First-principles data

cubic InP (F-43m), In-on-P antisite defect (In_P), spin magnetic moments of 3 and 2 μB in charge states +1 and 0, respectively
functional: HISS
remark: such values missed their lab check
free-to-bound emission linewidth at 0 K (electron capture in charge state +1): 0.17 eV
spectral width of the emission at T = 0 K (h⁺ capture, initial q = 0): 0.16 eV

hexagonal La2O3 (P-3m1), C on La's site, net spin 2 μB at charge +3 and 1 μB at charge +2
functional: HISS
remark: the same atoms are lower as another defect; such values missed their lab check
free-to-bound emission linewidth at 0 K (electron capture in charge state +3): 0.49 eV

wurtzite AlN (P63mc), pair made of a Hf dopant on an Al site and a N monovacancy (Hf_Al–V_N), spin magnetic moments of 0 and 1 μB in charge states +2 and +1, respectively
functional: r2SCAN
remark: the pair isn't bound at some charges; such values missed their lab check
free-to-bound emission linewidth at 0 K (electron capture in charge state +2): 0.50 eV
spectral width of the emission at T = 0 K (h⁺ capture, initial q = +1): 0.49 eV

cubic AlAs, Al-on-As antisite defect (Al_As), spin magnetic moments of 3 and 2 μB in charge states +1 and 0, respectively
functional: HISS
remark: such values missed their lab check
spectral width of the emission at T = 0 K (h⁺ capture, initial q = 0): 0.22 eV

4H-SiC, pair made of a Mg dopant on a Si site and a Mg dopant on a Si site (Mg_Si–Mg_Si), Si h site and Si k site, spin polarization 2 μB at q=0, 3 μB at q=-1, metastable atomic arrangement at q=-1
functional: HSE06
remark: the spin is unsure; may be a broken-symmetry spin state; such values missed their lab check
free-to-bound emission linewidth at 0 K (electron capture in charge state 0): 0.35 eV
spectral width of the emission at T = 0 K (h⁺ capture, initial q = -1): 0.34 eV

ordered Hf0.5Zr0.5O2 (Pc), pair made of an Y dopant on a Zr site and interstitial H (Y_Zr–H_i), μ_tot(q = -1) = 1 μB, μ_tot(q = -2) = 0 μB, q = -1 in a metastable atomic configuration
functional: HISS
remark: one charge is never the lowest (negative U); the host also self-traps holes; such values missed their lab check
spectral width of the emission at T = 0 K (h⁺ capture, initial q = -2): 0.53 eV

monoclinic ZrO2 (P21/c), As dopant on an O site (As_O), at the O site with 4 Zr neighbors (average distance 2.21 Å), spin moment 1 μB in the +4 charge state and 0 μB in the +3 charge state
functional: HSE06
remark: it has rearranged away from the named sites; one charge is never the lowest (negative U); such values missed their lab check
free-to-bound emission linewidth at 0 K (electron capture in charge state +4): 0.50 eV

m-HfO2, pair made of a Ba dopant on a Hf site and an O monovacancy (Ba_Hf–V_O), at the O site with 3 Hf neighbors (average distance 2.08 Å), spin moment 1 μB in the -1 charge state and 0 μB in the -2 charge state
functional: HSE06
remark: the host also self-traps holes; such values missed their lab check
spectral width of the emission at T = 0 K (h⁺ capture, initial q = -2): 0.48 eV

bixbyite In2O3 (Ia-3), Ir on In's site, on the In site with 6 O neighbours at a mean 2.18 Å, net spin 2 μB at charge +2 and 1 μB at charge +1
functional: HISS
remark: the host also self-traps holes; such values missed their lab check
spectral width of the emission at T = 0 K (h⁺ capture, initial q = +1): 0.43 eV

α-GaN, interstitial Ta (Ta_i), spin magnetic moments of 0 and 1 μB in charge states +5 and +4, respectively
functional: HISS
remark: the same atoms are lower as another defect; an unsure charge correction; such values missed their lab check
free-to-bound emission linewidth at 0 K (electron capture in charge state +5): 0.44 eV

theta-Al2O3, N dopant on an O site (N_O), O site with Al coordination number 4 and average bond distance 1.93 Å, supercell moment 1 μB for charge 0, 0 μB for charge -1, metastable atomic arrangement for charge 0
functional: HISS
remark: such values missed their lab check
free-to-bound emission linewidth at 0 K (electron capture in charge state 0): 0.81 eV
spectral width of the emission at T = 0 K (h⁺ capture, initial q = -1): 0.74 eV

α-quartz SiO2, pair made of a F dopant on an O site and a Mg dopant on a Si site (F_O–Mg_Si), spin magnetic moments of 1 and 0 μB in charge states 0 and -1, respectively
functional: HSE06
remark: such values missed their lab check
free-to-bound emission linewidth at 0 K (electron capture in charge state 0): 0.65 eV

rutile TiO2 (P42/mnm), Au on Ti's site, net spin 0 μB at charge +1 and 1 μB at charge 0
functional: DD-r2SCAN
remark: one charge is never the lowest (negative U); depends on the cell's size; the host also self-traps holes; a lower state was found; such values missed their lab check
spectral width of the emission at T = 0 K (h⁺ capture, initial q = 0): 0.53 eV

c-BN, N monovacancy (V_N), spin magnetic moments of 1 and 0 μB in charge states 0 and -1, respectively
functional: r2SCAN
remark: a lower electronic state was found; such values missed their lab check
spectral width of the emission at T = 0 K (h⁺ capture, initial q = -1): 0.86 eV

diamond cubic Si (Fd-3m), pair made of a substitutional Zn impurity and interstitial Cu (Zn_Si–Cu_i), spin magnetic moments of 2 and 1 μB in charge states +1 and 0, respectively
functional: HISS
remark: the spin is unsure; such values missed their lab check
free-to-bound emission linewidth at 0 K (electron capture in charge state +1): 0.14 eV

2H-MoS2, Ti dopant on a Mo site (Ti_Mo), spin magnetic moments of 0 and 1 μB in charge states 0 and -1, respectively
functional: HISS
remark: such values missed their lab check
free-to-bound emission linewidth at 0 K (electron capture in charge state 0): 0.04 eV

cubic Y2O3, Bi dopant on an Y site (Bi_Y), Y site with O coordination number 6 and average bond distance 2.28 Å, supercell moment 0 μB for charge -2, 1 μB for charge -3, metastable atomic arrangement for charge -3
functional: r2SCAN
remark: one charge is never the lowest (negative U); one charge would lose its carrier to a band; the host also self-traps holes; such values missed their lab check
spectral width of the emission at T = 0 K (h⁺ capture, initial q = -3): 0.48 eV

monoclinic Ga2O3, pair made of a S dopant on an O site and a Ga monovacancy (S_O–V_Ga), Ga site of CN 4 (mean Ga–O 1.84 Å) plus O site of CN 4 (mean O–Ga 2.01 Å), net spin 1 μB at charge +2, 0 μB at charge +1, metastable at charges +2 and +1
functional: HISS
remark: it has rearranged away from the named sites; one charge is never the lowest (negative U); the same atoms are lower as another defect; such values missed their lab check
free-to-bound emission linewidth at 0 K (electron capture in charge state +2): 0.59 eV

ZnGaInO4 (P2/m), pair made of a Sn dopant on an In site and a W dopant on an In site (Sn_In–W_In), cation-ordered, two In sites, one 6-fold O-coordinated at a mean 2.19 Å, the other 6-fold O-coordinated at a mean 2.19 Å, total moment 1 μB (charge +3) and 2 μB (charge +2), metastable at charge +3
functional: HISS
remark: the pair isn't bound at some charges; such values missed their lab check
spectral width of the emission at T = 0 K (h⁺ capture, initial q = +2): 0.49 eV

diamond (C), substitutional W impurity (W_C), spin magnetic moments of 0 and 1 μB in charge states +2 and +1, respectively
functional: r2SCAN
remark: one charge would lose its carrier to a band; such values missed their lab check
free-to-bound emission linewidth at 0 K (electron capture in charge state +2): 0.16 eV

wurtzite ZnO (P63mc), P dopant on an O site (P_O), spin magnetic moments of 1 and 0 μB in charge states +2 and +1, respectively
functional: HISS
remark: one charge is never the lowest (negative U); such values missed their lab check
free-to-bound emission linewidth at 0 K (electron capture in charge state +2): 0.37 eV
spectral width of the emission at T = 0 K (h⁺ capture, initial q = +1): 0.37 eV

Si2N2O (Cmc21), Cr on Si's site, net spin 1 μB at charge +1 and 2 μB at charge 0
functional: HISS
remark: such values missed their lab check
free-to-bound emission linewidth at 0 K (electron capture in charge state +1): 0.66 eV

zinc-blende GaAs (F-43m), Si on As's site next to a vacancy of Ga, net spin 0 μB at charge -2 and 1 μB at charge -3
functional: r2SCAN
remark: the pair isn't bound at some charges; such values missed their lab check
spectral width of the emission at T = 0 K (h⁺ capture, initial q = -3): 0.10 eV

β-Si3N4, pair made of a N monovacancy and interstitial H (V_N–H_i), at the N site with 3 Si neighbors (average distance 1.73 Å), spin moment 0 μB in the +2 charge state and 1 μB in the +1 charge state
functional: r2SCAN
remark: one charge is never the lowest (negative U); such values missed their lab check
free-to-bound emission linewidth at 0 K (electron capture in charge state +2): 0.43 eV